DFT results

compound & system & functional & remark & core-level Zn 2p binding-energy shift (relative to its element's mean in the defect-free film) [eV] \\
\hline
amorphous In-Zn oxide (In:Zn = 1:2) & Zn atom (neighbours O at 1.95, 1.97 and 1.98 Å; H at 1.65 Å; nearest metal In at 2.87 Å; 1.64 Å from the defect) at interstitial H (charge -1; as H on metal; nearest metals Zn at 1.6 Å, In at 2.2 Å, Zn at 2.4 Å, Zn at 3.1 Å and In at 3.3 Å) & r²SCAN ΔSCF & not checked against measurements; a learned potential made the glass; usually not the lowest form at this charge; without the cell's charged background, about 0.2 eV higher per unit of positive charge & -0.33 \\